DFT results

| Compound | Symmetry | Theory | Result |
|---|---|---|---|
| κ-Hf9Mo4Ni | - | DFT-r2SCAN | electronic density of states N(EF) with SO coupling 0.83 per eV per atom |
| Ca2Pd4SnSi3 | P-4m2 | DFT-r2SCAN | R(450 nm) 54 %; R(550 nm) 68 %; R(633 nm) 70 %; R(650 nm) 71 % |
| triclinic K2Co(H2P2O7)2·2H2O | No. 2 | r2SCAN+U | TCW -0.39 K |
| triclinic C9H12CuN4O4 | No. 2 | DFT-HSE06 | calculated smallest valence-to-conduction band separation at the same k-point 3.95 eV |
| tetragonal Ca2NiCoN2 | No. 136 | DFT-r2SCAN | magnetic moment per atom 0.17 μB/atom |
| tetragonal Hf2Co2Pd | No. 127 | DFT-r2SCAN | volume per atom 15.6 A^3/atom |
| orthorhombic Mo2Co6P3 | No. 59 | DFT-r2SCAN | ⟨q_Bader⟩(Mo) 0.82 e; ⟨q_Bader⟩(Co) 0.11 e; ⟨q_Bader⟩(P) -0.76 e |
| cubic Ra2ScOsO6 | No. 225 | DFT-r2SCAN | magnitude of the Os spin magnetic moment with spin-orbit coupling 1.27 Bohr magnetons |
| Ag3ZnGa7 | C2/m | DFT-r2SCAN | worst-axis ρ0λ 15.4 ×10⁻¹⁶ Ω m² |
| monoclinic Na2Sb4O7 | No. 15 | DFT-r2SCAN | C44 22.8 GPa; C55 14.4 GPa; C66 13.9 GPa; C15 -8.2 GPa; C25 0.7 GPa; C35 -13.7 GPa |
| orthorhombic V12AuSi3 | No. 47 | DFT-r2SCAN | ΔHf -0.40 eV/atom |
| monoclinic Cd2Ge2AsP3 | No. 5 | DFT-r2SCAN | bulk modulus K 70 GPa |
| monoclinic CsH2PO3Se | No. 8 | DFT-r2SCAN | calculated smallest valence-to-conduction band separation at the same k-point 4.43 eV |
| orthorhombic Y2RhCu3 | No. 69 | DFT-r2SCAN | ⟨q_Bader⟩(Y) 1.72 e; ⟨q_Bader⟩(Rh) -1.42 e; ⟨q_Bader⟩(Cu) -0.67 e |
| orthorhombic Y2NpO6 | No. 71 | r2SCAN+U | EFG Vzz (Y) 3.14 ×10²¹ V/m²; EFG asymmetry parameter η at the Y site 0.63 |
| triclinic CuGaI3Br | No. 1 | r2SCAN+rVV10 | ΔHf -0.52 eV/atom |
| CaCu4Ag | F-43m | DFT-r2SCAN | ΔHf -0.10 eV/atom |
| orthorhombic Sr2Pt3Zn4 | No. 64 | DFT-r2SCAN | g(EF) 0.35 per eV per atom |
| cubic Ti3GaC | No. 221 | DFT-r2SCAN | C11 349 GPa; C12 71.8 GPa; C44 88.0 GPa |
| Ba2MgAg3In4 | P-4m2 | DFT-r2SCAN | lightness (L*) 81; color coordinate a* 6; yellowness (b*) 11; C*ab 12 |
| Fe5Ti3O12 | P1 | r2SCAN+U | elastic shear modulus 74.6 GPa; elastic modulus 198 GPa; negative ratio of transverse to axial strain 0.33; density ρ 4.89 g cm⁻³; bulk modulus 187 GPa; universal elastic anisotropy index 0.21 |
| tetragonal Y2Ir4GaSi3 | No. 115 | DFT-r2SCAN | optical dielectric constant (real part, 633 nm) -1.1; imaginary part of the dielectric constant at a wavelength of 633 nm 20 |
| tetragonal Sc4Pt5Al | No. 123 | DFT-r2SCAN | small-sphere absorption in water over the 400–700 nm range 31 μm²/μm³; small-sphere absorption in water over the 700–1350 nm range 5.4 μm²/μm³ |
| orthorhombic Sr2SnSbSe5 | No. 36 | r2SCAN+rVV10 | plasma energy 2.13 eV; square root of the mean-square Fermi velocity 5.32 ×10⁵ m/s; resistivity–mean free path product (ρλ) 64.6 ×10⁻¹⁶ Ω m²; lowest free-carrier plasma energy 0.28 eV; largest principal plasma frequency 3.57 eV; resistivity–mean free path product along the best axis 24.5 ×10⁻¹⁶ Ω m² |